Simulation summary

Calculations on a Sn-on-Al substitution in AlAs8Ga7 (F-43m) (ordered alloy) with HSE yield a distance from the Sn atom to its nearest neighbour, As (charge +1) of 2.58 Å and a displacement of the Sn atom from the lattice site (charge +1) of 0.02 Å.
With HSE, we obtain for a Sn-on-Al substitution in Al8As7Sb (F-43m) (site 16e of an ordered alloy, 4 As neighbours, ⟨d⟩ = 2.48 Å) a distance from the Sn atom to its nearest neighbour, As (charge +1) of 2.61 Å, a displacement of the Sn atom from the lattice site (charge +1) of 0.02 Å, a distance from the Sn atom to its nearest neighbour, As (charge 0) of 2.68 Å and a displacement of the Sn atom from the lattice site (charge 0) of 0.14 Å.